Calculated properties

Q: What does DFT-HSE06 give for GaInCu₂Se₂S₂ (space group Fmm2, #42)?
A: The CBM effective mass is 0.13 m0.

Q: What does TM give for Al₃AgTi₂ (space group R3̄m, #166)?
A: The E_f is -0.29 eV atom⁻¹.

Q: What does DFT-HSE06 give for BaSr3AsSbBr2 (space group Pm)?
A: The mean atomic volume is 36.9 A^3/atom.

Q: What does N12 give for CaNa₂SiSe₄ (space group I4̄2m, #121)?
A: The CBM effective mass is 0.23 m0.

Task: estimate the DFT-PBEsol result for CaH2 (space group Fm-3m).
Answer: Voigt-Reuss-Hill Poisson ratio ν_VRH 0.215, longitudinal wave velocity of the polycrystalline aggregate 7.051 km s⁻¹, shear sound speed (polycrystalline) 4.249 km s⁻¹ and Debye temperature from elastic constants 596.7 K

Q: What does r2SCAN+SOC give for IrNbSi (space group F4̄3m, #216) (with the lattice vectors of NbIrGe)?
A: The theoretical direct band gap is 1.185 eV.

Q: What does DFT-PBEsol give for NbZrN₂ (space group P4/mmm, #123)?
A: The mean atomic volume is 11.1 A^3/atom.

Task: estimate the vdW-DF-C09 result for YFeO₃ (YFO) (space group R3̄c, #167) (with the lattice vectors of LaFeO₃).
Answer: theoretical bandgap 0.00 eV
In the lab, unstrained YFeO3 (Pnma) shows a band gap of 2.58 eV.

Q: What does DFT-HSE06 give for TaRu3 (space group P63/mmc)?
A: The E_f is -0.26 eV atom⁻¹.

Q: What does TASK give for Li4AgI5 (space group R3m)?
A: The theoretical bandgap is 4.11 eV.

Q: What does DFT-HSE06 give for Sn₂Pb₂SeTe₃ (space group R3m, #160)?
A: The theoretical bandgap is 0.67 eV.

Q: What does vdW-DF3-opt2 give for Al₄CuIr₂ (space group R3̄m, #166)?
A: The DOS within ~0.2 eV of EF is 0.264 states/eV per atom.

Task: estimate the optB88-vdW result for CdAt₂ (space group R3̄m, #166).
Answer: bulk modulus B0 17 GPa

Task: estimate the PET-OMat-S+D3(BJ) (machine-learned potential) result for Zn₃Cd₂SSe₄ (space group R3m, #160) (remark: without LO-TO splitting).
Answer: highest phonon wavenumber at q = 0 (without LO–TO splitting) 316 cm^-1

Task: estimate the DFT (LDA) result for wurtzite gallium(III) nitride.
Answer: theoretical direct band gap 2.198 eV
In the lab, GaN (P63mc) shows a band gap of 3.4 eV (bulk).

Q: What does DD-PBE0 give for Zn₂CdSTe₂ (space group I4̄m2, #119) ([001] axis strained uniaxially by +1.5%)?
A: The theoretical bandgap is 1.58 eV.

Q: What does HSEsol+SOC give for SnTa₂ (space group P6₃/mmc, #194) (with the lattice vectors of Ta₂Al)?
A: The lowest q = 0 optical phonon frequency ν_opt (minus sign if imaginary) is -88.83 cm^-1.

Task: estimate the DFT-r2SCAN result for HgZn4SSe4 (space group I-4m2).
Answer: E_f -0.74 eV atom⁻¹

Q: What does r2SCAN+D3(BJ) give for AsSeI (space group P21/m)?
A: The E_f is -0.29 eV atom⁻¹.

Q: What does MS0 give for Ca₂SiGeO₆ (space group Pmc2₁, #26) (remark: doubtful: it includes the strain energy of another functional's geometry)?
A: The E_f is -2.77 eV atom⁻¹.

Task: estimate the DFT-PBEsol result for Zn₄BeSSe₄ (space group R3m, #160).
Answer: E_f -0.70 eV atom⁻¹

Task: estimate the B3LYP result for chalcopyrite zinc tin diphosphide (ε_biax = -1% in the (001) plane).
Answer: theoretical direct band gap 1.984 eV
In the lab, unstrained ZnSnP2 (I-42d) shows a band gap of 1.45 eV (298 K).

Q: What does DFT-PBEsol give for SnAuIn (space group F4̄3m, #216)?
A: The ρ(300 K) is 11.5 μΩ·cm.

Task: estimate the evGW@r2SCAN result for GaIn₃P₂As₂ (space group Amm2, #38).
Answer: theoretical bandgap 0.87 eV